crystal	space group	case	functional	remark	result
Y3BiO7	P-1	at 300 K	r²SCAN	-	a-axis phonon thermal conductivity κph 3.3 W/mK; b-axis lattice thermal conductivity 3.1 W/mK; LTC along the c-axis 3.5 W/mK
SiSeS	Ima2	at 300 K	r2SCAN+rVV10	-	a-axis phonon thermal conductivity κph 13 W/mK; b-axis lattice thermal conductivity 0.59 W/mK; LTC along the c-axis 0.69 W/mK
Y3In3ZrTe8	R-3m	at 300 K	r2SCAN+rVV10	metallic, and in good metals electrons carry most of the heat; the lattice part leaves out scattering by electrons, so may be too high	lattice heat conductivity 1.1 W/mK; lattice thermal conductivity without isotope scattering 1.1 W/mK; lattice thermal conductivity at a grain size of 100 nm 0.92 W/mK; thermal diffusivity of the lattice 0.92 mm²/s; constant-volume volumetric heat capacity ρc_v 1.20 MJ/(m³ K); heat-capacity-weighted anharmonic phonon linewidth as a percentage of frequency 2.6
Pt2Te3	R-3m	at 600 K	r2SCAN+rVV10	metallic, and in good metals electrons carry most of the heat; by r2SCAN, their part is 27 W/(m K) at 300 K; the lattice part leaves out scattering by electrons, so may be too high	lattice heat conductivity 4.8 W/mK; lattice thermal conductivity without isotope scattering 4.8 W/mK; lattice thermal conductivity at a grain size of 100 nm 3.7 W/mK; thermal diffusivity of the lattice 2.8 mm²/s; constant-volume volumetric heat capacity ρc_v 1.71 MJ/(m³ K); heat-capacity-weighted anharmonic phonon linewidth as a percentage of frequency 1.2
Ge3O4	P4_2/mbc	at 300 K	r²SCAN	-	lattice heat conductivity 9.6 W/mK; lattice thermal conductivity without isotope scattering 9.8 W/mK; lattice thermal conductivity at a grain size of 100 nm 5.3 W/mK; thermal diffusivity of the lattice 3.9 mm²/s; constant-volume volumetric heat capacity ρc_v 2.46 MJ/(m³ K); heat-capacity-weighted anharmonic phonon linewidth as a percentage of frequency 1.9
Na14Mn2O9	P-3	at 300 K	r2SCAN+U	-	lattice heat conductivity 4.1 W/mK; lattice thermal conductivity without isotope scattering 4.1 W/mK; lattice thermal conductivity at a grain size of 100 nm 3.0 W/mK; thermal diffusivity of the lattice 1.6 mm²/s; constant-volume volumetric heat capacity ρc_v 2.57 MJ/(m³ K); heat-capacity-weighted anharmonic phonon linewidth as a percentage of frequency 4.2
BaMg2O3	Immm	at 600 K	r²SCAN	-	a-axis phonon thermal conductivity κph 4.9 W/mK; b-axis lattice thermal conductivity 5.7 W/mK; LTC along the c-axis 4.0 W/mK
Ba2LaCu5S6	C2/m	at 300 K	r²SCAN	-	a-axis phonon thermal conductivity κph 0.90 W/mK; b-axis lattice thermal conductivity 1.6 W/mK; LTC along the c-axis 0.95 W/mK